| Formula | Space group | Case | Functional | Result |
|---|---|---|---|---|
| YOS | Cmce | - | r2SCAN | total (electronic + ionic) dielectric constant 14.2 |
| WMoTe3Se | P-6m2 | at 600 K | r2SCAN+rVV10 | a-axis lattice thermal conductivity 15 W/mK; lattice thermal conductivity along [010] 15 W/mK; κ_lat (c axis) 0.70 W/mK |
| HfCs2F6 | P-3m1 | - | r2SCAN | total (electronic + ionic) dielectric constant 7.3 |
| Cr2C3N6 | R-3c | - | HSE06 | ion-clamped dielectric constant 5.59; refraction index 2.37; optical anisotropy Δn 1.058; below-bandgap Fresnel reflectance 0.165; clamped-ion polarisability 17.6 Å³ per formula unit |